Computed values

1. HfSiO4 (space group I41/amd), vanadium (V, which isn't a vacancy) on Hf's site, charge 0, spin 1/2, about D2d symmetry, nucleus: Si with 4 O at 1.63 Å, 3.55 Å from the atom with the most spin, mean of 4 alike: r2SCAN on HSE06 geometries N↑ − N↓ in the atom's Voronoi cell 0.001 electrons
2. ZnTe, substitutional Sc impurity at the Zn site: r2SCAN+rVV10 with HSE06 band edges + a polaron self-interaction correction (remark: a charge may not be stable; this method missed its lab check on levels) zero-phonon line for hole capture in charge state 0 1.68 eV, Franck–Condon shift for hole capture at charge 0 0.14 eV, emission linewidth at 300 K for hole capture by the 0 charge state 0.20 eV
3. hexafluoroacetylacetone (enol) adsorbed on Si(110), with one H on each top Si atom, 0.80 intact molecules per nm²: ωB97M-V//r2SCAN+rVV10 (remark: not checked against measurements; at best metastable, as a reacted form is lower in r2SCAN+rVV10) ΔE_ads (negative means binding) -0.51 eV
4. amorphous In-Zn oxide (In:Zn = 1:5), O atom (bonded to 4 Zn; 3.03 Å from the defect) at an O vacancy with one H 2.2 Å away (charge -1; as H on metal; the missing O was bonded to 4 Zn; the metals nearest to the vacant site are Zn at 1.6 Å, Zn at 1.6 Å, Zn at 1.9 Å, Zn at 2.3 Å and Zn at 3.4 Å): r2SCAN (remark: such values missed their lab check; a learned potential made the glass; it may ionize in a larger cell; metals trap two of the electrons, and in HSE06 such forms are almost never as stable as charge +1) oxygen-17 quadrupolar coupling C_Q -3.29 MHz, quadrupole asymmetry parameter η 0.52
5. m-HfO2, Nb-Ba pair (Nb_Hf–Ba_Hf), charge-state-specific ground-state geometry: HSE06 (remark: the pair may not be bound; the supercell may bias an open shell's anisotropy; not checked against measurements) gradient of formation energy against tensile biaxial strain, (001) plane, charge -3, p-type limit (E_F at VBM) -509 meV/%, strain derivative of the defect formation energy under uniaxial tension along [100], charge state -3, Fermi level at the VBM -243 meV/%
6. interstitial H in amorphous In-Sn-Zn-O with an In:Sn:Zn atomic ratio of 3:1:2: HSE06 (relaxed in HSE06) (remark: a learned potential made the glass; not checked against measurements; the RPA puts such levels lower in energy) SD over sites of the (+1/-1) CTL (hydridic H only at q = -1) 0.18 eV
7. a-InGaZnO (In:Ga:Zn = 2:1:2), O atom (bonded to 1 In, 1 Ga and 1 Zn; 3.60 Å from the defect) at an O vacancy with one H 3.2 Å away (charge -1; as H on metal; the missing O was bonded to 1 In, 1 Ga and 2 Zn; the metals nearest to the vacant site are Ga at 1.5 Å, In at 1.9 Å, Zn at 2.2 Å, In at 3.0 Å and In at 3.6 Å): HSE06 on r2SCAN geometries (remark: such values missed their lab check; a learned potential made the glass; metals trap two of the electrons, and in HSE06 such forms are almost never as stable as charge +1) oxygen-17 quadrupolar coupling C_Q 4.99 MHz
8. hydroxylated (101) face of α-cristobalite SiO2 with 4.9 OH nm⁻² present as single silanols, band of the symmetric C-H stretch of CH3 bonded to two Al (one mode per cell) at the reacting site after the step O-SiMe3* + Al2Me6 → O-Al2Me5* + SiMe4 (earlier: SiMe3(NMe2) binds at O-H and loses NMe2 as HNMe2), supercell cross-section 1.6 nm²: r2SCAN+rVV10 (remark: such values missed their lab check in r2SCAN+rVV10; the product may have lower forms) ν̃_harm 2970 1/cm, Morse-corrected vibrational frequency 2844 1/cm, harmonic frequency with H replaced by D 2115 1/cm